(101) surface of α-cristobalite SiO2 with 4.9 Q³ silanols/nm², band of the scissor of SiH2 bonded to I and O (one mode per cell) at the reacting site after the step O-H* + SiH2I2 → O-SiH2I* + HI, 1.6 nm² supercell by PBEsol (remark: such values missed their lab check in r2SCAN+rVV10; the product may have lower forms) => harmonic wavenumber 910 cm-1
diamond cubic elemental silicon [No. 227], nearest-neighbor F_i–N_Si pair, charge 0, C1 but nearly Cs symmetry, local vibrational mode: the 2nd highest of 3 by r²SCAN => harmonic wavenumber 689 cm-1, harmonic wavenumber (64-site cell, one k-point) 678 cm-1, harmonic wavenumber (¹⁵N in place of ¹⁴N at the defect's N) 671 cm-1
NH2/NH-terminated β-Si3N4(0001) (6.0 NH2 nm⁻², 6.0 NH nm⁻²), band of the symmetric N-H stretch of weakly hydrogen-bonded NH2 bonded to Si (3 modes per cell) at the reacting site before the step N-H* + Hf(OMe)4 → N-Hf(OMe)3* + MeOH, 1.5 nm² supercell by rev-vdW-DF2 (remark: such values missed their lab check in r2SCAN+rVV10) => harmonic wavenumber (intensity-weighted mean) 3392 cm-1